Simulation summary

* amorphous InGaZnO4 (cooled at 270 K/ps), O atom (bonded to 2 In and 2 Ga; 3.42 Å from the defect) at interstitial H (charge -1; as H on metal; nearest metals Zn at 1.6 Å, In at 1.8 Å, Zn at 3.0 Å, Ga at 3.2 Å and In at 3.3 Å): r²SCAN (remark: not checked against measurements; a learned potential made the glass; usually not the lowest form at this charge; includes a lasting rearrangement of the glass; without the cell's charged background, about 0.2 eV higher per unit of positive charge; with the core hole its sign may differ) initial-state ΔBE(O 1s) vs. the O mean in the defect-free film -0.01 eV, initial-state oxygen 1s core-electron binding energy minus that of the same atom without the defect -0.04 eV
* amorphous 2:1:1 indium-gallium-zinc oxide, O atom (bonded to 2 In and 1 Ga; 3.14 Å from the defect) at an O vacancy holding one H (charge -1; as H on metal; the missing O was bonded to 2 Ga and 1 Zn; nearest metals Ga at 1.7 Å, Ga at 1.9 Å, Zn at 2.4 Å, Ga at 2.6 Å and Ga at 3.7 Å): r²SCAN (remark: not checked against measurements; a learned potential made the glass; the structure isn't a minimum in HSE06; metals trap two of the electrons, and in HSE06 such forms are almost never as stable as charge +1; without the cell's charged background, about 0.2 eV higher per unit of positive charge; with the core hole its sign may differ) initial-state ΔBE(O 1s) vs. the O mean in the defect-free film 0.19 eV, initial-state oxygen 1s core-electron binding energy minus that of the same atom without the defect 0.17 eV
* amorphous Ga-Zn oxide (Ga:Zn = 1:2), O atom (bonded to 2 Ga and 2 Zn; 3.30 Å from the defect) at interstitial H (charge -1; as H on metal; nearest metals Zn at 1.6 Å, Zn at 1.7 Å, Zn at 2.9 Å, Ga at 3.0 Å and Zn at 3.2 Å): r²SCAN (remark: not checked against measurements; a learned potential made the glass; usually not the lowest form at this charge; without the cell's charged background, about 0.2 eV higher per unit of positive charge; with the core hole its sign may differ) initial-state ΔBE(O 1s) vs. the O mean in the defect-free film 0.42 eV, initial-state oxygen 1s core-electron binding energy minus that of the same atom without the defect 0.11 eV